Simulation summary

H loss from cyclo[C(CHCH3)CHCHCHCH]* to the surface, giving cyclo[C(CHCH2)CHCHCHCH]* + H*, on Ru(0001) / rev-vdW-DF2 / TS C···H distance (bond cleavage) 1.38 Å / magnitude of the imaginary vibrational wavenumber at the saddle point, slab kept rigid 489 cm⁻¹ / net Bader charge on the adsorbate in the activated complex -0.46 e / zero-point energy contribution to the forward activation barrier -0.13 eV
step in which adsorbed N(CH3)3 and adsorbed O react to give adsorbed CH3N(CH2)CH3 and adsorbed OH on Mo(110) / rev-vdW-DF2 / TS C···H distance (bond cleavage) 1.50 Å / forming H-O bond distance at the TS 1.16 Å / magnitude of the imaginary vibrational wavenumber at the saddle point, slab kept rigid 1015 cm⁻¹ / net Bader charge on the adsorbate in the activated complex -1.08 e / zero-point energy contribution to the forward activation barrier -0.15 eV
CH2NHC* → CHNHC* + H* on Ir(111) / rev-vdW-DF2 / TS C···H distance (bond cleavage) 1.52 Å / magnitude of the imaginary vibrational wavenumber at the saddle point, slab kept rigid 869 cm⁻¹ / net Bader charge on the adsorbate in the activated complex -0.28 e / zero-point energy contribution to the forward activation barrier -0.18 eV
step in which adsorbed CH2CHCHCO and adsorbed O react to give adsorbed CHCHCHCO and adsorbed OH on Rh(111) / rev-vdW-DF2 / TS C···H distance (bond cleavage) 1.45 Å / forming H-O bond distance at the TS 1.32 Å / magnitude of the imaginary vibrational wavenumber at the saddle point, slab kept rigid 1619 cm⁻¹ / net Bader charge on the adsorbate in the activated complex -1.19 e / zero-point energy contribution to the forward activation barrier -0.21 eV